Calculated properties

the reaction Ru(CH2CHCHCH2)(PhEt)* → Ru(cyclo[C(CH2CH2)CHCHCHCHCH])(CH2CHCHCH2)* + H* on Ru(10-15) precovered with 11.8 H per nm², 1.69 nm² cell, PhEt: ethylbenzene by harmonic transition-state theory on r2SCAN+rVV10//rev-vdW-DF2 (remark: the same calculation in rev-vdW-DF2 missed its lab check on clean surfaces' barriers; may be too fast, as any rise to the separated fragments isn't counted) => log10 of the reaction probability per collision from the gas (300 °C, if the layer doesn't block it) 0.0
the reaction Ru(EtCp)2* → Ru(cyclo[C(CHCH3)CHCHCHCH])(EtCp)* + H* on Al-terminated RuAl(100) precovered with 1.9 CH3CH(CH2)CH3 per nm², 1.61 nm² cell by harmonic transition-state theory on RPBE//rev-vdW-DF2 (remark: any barrier to entering the layer is left out; may be too fast, as any rise to the separated fragments isn't counted) => log10 of the reaction probability per collision from the gas (300 °C, if the layer doesn't block it) -20.6
HCOOH* → CHOH* + O* on Mo(110) precovered with 10.7 CO/nm², 1.12 nm² cell by harmonic transition-state theory on rev-vdW-DF2 (remark: this method missed its lab check on clean surfaces' barriers; any barrier to entering the layer is left out) => log10 of the reaction probability per collision from the gas (300 °C, if the layer doesn't block it) -5.7
reaction Ir(C2H4)2(acac)* → Ir(C2H4)(acac)* + C2H4* on Ir(111) precovered with 7.4 O per nm², 1.61 nm² cell, acac: acetylacetonate by harmonic transition-state theory on optB88-vdW//rev-vdW-DF2 (remark: the same calculation in rev-vdW-DF2 missed its lab check on clean surfaces' barriers; any barrier to entering the layer is left out; may be too fast, as any rise to the separated fragments isn't counted) => log10 of the reaction probability per collision from the gas (300 °C, if the layer doesn't block it) -0.4
HCOOH* → COOH* + H* on Rh(111) precovered with 3.0 PF$_3$/nm², 1.01 nm² cell by harmonic transition-state theory on rev-vdW-DF2 (remark: this method missed its lab check on clean surfaces' barriers; any barrier to entering the layer is left out) => log10 of the reaction probability per collision from the gas (300 °C, if the layer doesn't block it) -0.6
decomposition of Si$_2$Cl$_6$* to SiCl$_2$SiCl$_3$* + Cl* over Co/Si-terminated CoSi(100) in the presence of coadsorbed CO (3.4 nm⁻²), 1.17 nm² cell by harmonic transition-state theory on rev-vdW-DF2 (remark: this method missed its lab check on clean surfaces' barriers; any barrier to entering the layer is left out; may be too fast, as any rise to the separated fragments isn't counted) => log10 of the reaction probability per collision from the gas (300 °C, if the layer doesn't block it) 0.0
reaction Ni(tmeda)Cl2* → Ni(tmeda)Cl* + Cl* on Al/Ni-terminated NiAl(110) precovered with 3.0 CH3CH(CH2)CH3 per nm², 1.64 nm² cell, tmeda: tetramethylethylenediamine by harmonic transition-state theory on rev-vdW-DF2 (remark: this method missed its lab check on clean surfaces' barriers; the barrier may be far too high, as the path may not begin at the reactant's lowest pose; any barrier to entering the layer is left out; may be too fast, as any rise to the separated fragments isn't counted) => log10 of the reaction probability per collision from the gas (300 °C, if the layer doesn't block it) 0.0
CoH(PF$_3$)$_4$(a) → CoH(PF$_3$)$_3$(a) + PF$_3$(a) on Si-terminated CoSi$_2$(111) with 4.0 adsorbed CH$_3$ per nm², 1.49 nm² cell by harmonic transition-state theory on RPBE//rev-vdW-DF2 (remark: the barrier may be too high, as the path starts above the reactants' lowest state; the layer rearranges into a higher form than its reference, and a lower one may exist; may be too fast, as any rise to the separated fragments isn't counted) => log10 of the reaction probability per collision from the gas (300 °C, if the layer doesn't block it) -29.4
Cl elimination from adsorbed PtCl2(CO)2 to adsorbed PtCl(CO)2 on Si-terminated PtSi(011) (lattice axes b < a < c) carrying 15.8 preadsorbed Si/nm², surface cell area 1.58 nm² by harmonic transition-state theory on RPBE//rev-vdW-DF2 (remark: the barrier may be too high, as the path starts above the reactants' lowest state; the saddle has no imaginary mode on a rigid slab; the search may have missed a lower arrangement of the layer; the saddle is mainly another motion than the bond's breaking; may be too fast, as any rise to the separated fragments isn't counted) => log10 of the reaction probability per collision from the gas (300 °C) -7.0
reaction Si2H6* → SiH3SiH2* + H* on Si-terminated IrSi(011) (axes b < a < c) precovered with 4.4 PF3 per nm², 1.57 nm² cell by harmonic transition-state theory on RPBE//rev-vdW-DF2 (remark: the saddle has no imaginary mode on a rigid slab; any barrier to entering the layer is left out) => log10 of the reaction probability per collision from the gas (300 °C, if the layer doesn't block it) -15.5
SiCl$_4$* → SiCl$_3$* + Cl* over RuSi(110) in the CsCl structure type, Ru/Si-terminated, carrying 3.1 PF$_3$/nm², 0.97 nm² cell by harmonic transition-state theory on RPBE//rev-vdW-DF2 (remark: DFT didn't follow the whole path; may be too fast, as any rise to the separated fragments isn't counted) => log10 of the reaction probability per collision from the gas (300 °C, if the layer doesn't block it) -25.0
H elimination from adsorbed SiH$_3$Cl to adsorbed SiH$_2$Cl on Si-terminated RhSi(011) (MnP-type, lattice axes b < a < c) carrying 10.1 F/nm², 1.58 nm² cell by harmonic transition-state theory on r2SCAN+rVV10//rev-vdW-DF2 (remark: the same calculation in rev-vdW-DF2 missed its lab check on clean surfaces' barriers; the layer has a lower arrangement that the search missed; the saddle has no imaginary mode on a rigid slab; the surface itself rearranges; counts from the reactant's rearranged layer; may include a further rebuilding of the surface; any barrier to entering the layer is left out; the saddle is mainly another motion than the bond's breaking) => log10 of the reaction probability per collision from the gas (300 °C, if the layer doesn't block it) -0.1